Calculated properties

monoclinic Sr2AlGeAs(1 0 0) slab [P21/m, monoclinic], 14.6 Å thick film; LAK (remark: doubtful: it includes the strain energy of another functional's geometry); surface energy per unit area: 0.3 J/m²
trigonal MnFe [P-3m1, trigonal]; PBEsol+DMFT; largest paramagnetic-state d-shell local moment at long times: 0.378 Bohr magnetons; largest equal-time local magnetic moment of any d shell: 2.056 Bohr magnetons; quasiparticle mass enhancement: 1.504
hexagonal Ti5In(10-10) slab [P-62m, hexagonal], 4.4 Å thick film; r2SCAN+SOC; DOS near EF (about ±0.2 eV): 2.370 states/eV per atom
orthorhombic YCu3Al2 [Cmmm, orthorhombic]; r2SCAN meta-GGA; DOS near EF (about ±0.4 eV): 0.374 states/eV per atom
AsO2 [Pnma]; r2SCAN+D3(BJ); calculated band gap: 4.4 eV
orthorhombic W3CoB3 [Cmcm, orthorhombic], neutral B_i, 42-atom simulation cell; HSE06 hybrid DFT; DOS near EF (about ±0.4 eV): 0.268 states/eV per atom
orthorhombic MgHg2SSe2 [Cmc21, orthorhombic], Bi_Hg, 1 of 12 replaced; r2SCAN meta-GGA; lattice constant a: 12.89 angstrom; b-axis lattice constant: 7.419 angstrom; c-axis length: 6.924 angstrom; mean distance between the dopant and its 4 nearest neighbours: 2.831 angstrom; volume change per atom: 1.732 %
Sr4YSe5 [I4/m], neutral Se vacancy (next to 4 Sr and 2 Y), 30-atom cell; r2SCAN meta-GGA; DOS near EF (about ±0.4 eV): 0.317 states/eV per atom
trigonal MoP [P3m1, trigonal], Gd_Mo, 1 of 18 replaced; DFT (PBEsol); energy of substitution: 0.7 eV
monoclinic ZrSnS3Se [Cm, monoclinic], ultrathin sheet, 2 monolayers; r2SCAN+D3(BJ) (remark: doubtful); conduction band minimum below the vacuum level: 6.2 eV
hexagonal Co2Pd(10-10) slab [P-62m, hexagonal], 7.8 Å thick film; r2SCAN meta-GGA; DOS near EF (about ±0.2 eV): 0.706 states/eV per atom; spin polarisation near the Fermi level: -67.88 %; max. atomic spin moment ms: 2.200 Bohr magnetons
Si5C7 [Pmm2], neutral Si vacancy (site 2 of 5), 48-atom cell; GFN1-xTB (tight binding); DOS near EF (about ±0.4 eV): 0.032 states/eV per atom
tetragonal ordered In0.2Ga0.4Al0.4N [I4mm, tetragonal]; r2SCAN meta-GGA; mh* (harmonic average over directions): 0.502 m0
Na2SrO2 [P-3m1], (11-20) surface, 5.6 Å film; HSE06 hybrid DFT; calculated band gap: 2.6 eV
tetragonal SrRhGe2Si [I4mm, tetragonal], neutral V_Ge, 25-atom simulation cell; DFT (PBEsol); DOS near EF (about ±0.4 eV): 0.425 states/eV per atom
BaAg2Ge2 [I4/mmm], (100) surface, 9.1 Å film; r2SCAN+SOC; DOS near EF (about ±0.2 eV): 0.420 states/eV per atom
orthorhombic ZrRhP [Pnma, orthorhombic]; HSE06 hybrid DFT; DOS near EF (about ±0.4 eV): 0.155 states/eV per atom
monoclinic Y2Pd2Cu3(1 0 0) slab [C2/m, monoclinic], 13.3 Å thick film; SG4; work function Φ: 3.3 eV
Ta2W, (001) film, about 10 Å thick, with V for the outermost Ta; HSEsol; DOS near EF (about ±0.2 eV): 0.935 states/eV per atom; spin polarisation near the Fermi level: 20.93 %; max. atomic spin moment ms: 1.884 Bohr magnetons
tetragonal Rh5CoAl4(1 1 0) slab [P4/mmm, tetragonal], 8.3 Å thick film; HSE06 hybrid DFT; work function Φ: 4.7 eV
TiMn2S6, ultrathin sheet; HSE06 hybrid DFT; calculated widest gap in the density of states around EF: 0.782 eV; calculated energy gap between occupied and unoccupied states: 0.782 eV; max. atomic spin moment ms: 3.281 Bohr magnetons
tetragonal Ni5Ga2Sb(1 0 0) slab [I4/mmm, tetragonal], 5.6 Å thick film; DFT (PBEsol); surface energy per unit area: 1.7 J/m²
monoclinic KNaCuAs [P21/m, monoclinic], Zn_Cu, 1 of 8 replaced; AM05 (remark: doubtful: it includes the strain energy of another functional's geometry); energy of substitution: 0.4 eV
monoclinic Li2ScMnSe4 [P2/m, monoclinic]; DFT (PBEsol); lattice constant a: 6.434 angstrom; b-axis lattice constant: 3.742 angstrom; c-axis length: 6.639 angstrom
orthorhombic YGe3(1 0 0) slab [Cmcm, orthorhombic], 4.0 Å thick film; r2SCAN meta-GGA (remark: doubtful); work function Φ: 4.2 eV
orthorhombic LaLu5IrTe2 [Amm2, orthorhombic]; optPBE-vdW; mean atomic volume: 27 Å³/atom
trigonal LaH2I [P-3m1, trigonal], ultrathin sheet, number of layers: 1; HSE06+D3; cleaving energy: 0.2 J/m²
orthorhombic Rb2GeClBr3(1 0 0) slab [Immm, orthorhombic], 12.9 Å thick film; PET-OMat-S (machine-learned potential); surface energy per unit area: 0.1 J/m²
monoclinic FeCoNiB3 [Pm, monoclinic], neutral Co_Fe (site 1 of 2), 48-atom simulation cell; DFT (PBEsol); average outward displacement of the defect's nearest neighbors: 0.003 angstrom; greatest distance moved by any host atom: 0.018 angstrom
rhombohedral LiBa3SrBi3O12 [R-3m, rhombohedral]; r2SCAN meta-GGA (remark: doubtful); mh* (harmonic average over directions): 1.209 m0
MgCu3Zn9 [P-1], neutral Zn vacancy (14-fold site), 26-atom cell, from the pure elements; r2SCAN+D3(BJ); formation energy E_f: 0.6 eV
MoReS3Te [Pm]; r2SCAN+D3(BJ); DOS near EF (about ±0.4 eV): 0.568 states/eV per atom